First-principles data

DFT (LDA) gives MgSnGe2O4 (I4mm) a mean atomic volume of 15 Å³/atom. DFT (r2SCAN) gives Sc6Cr2CN (Fm-3m) a mean atomic volume of 18 Å³/atom. PET-OMAD-S+D3(BJ) (machine-learned potential) gives In3Ga2AlAs6 (P-4m2) (+1.2% uniaxial strain along [100]) a mean atomic volume of 25 Å³/atom. DFT (PBE) predicts that ordered Sn0.5Ge2.5N4 (F-43m) (uniaxial [001] strain of +0.8%) has a mean atomic volume of 11 Å³/atom.